Simulation summary

crystal  functional  remark  energy of Re in the substitutional position above its ground-state configuration there [eV]  relative energy of the substitutional Re–vacancy pair on W sites, referenced to the most stable Re state there [eV]
Re diffusion along the Σ3(112)[1-10] symmetric tilt GB in bcc W  PBEsol  the same calculation in r2SCAN missed its lab check  0.00  2.99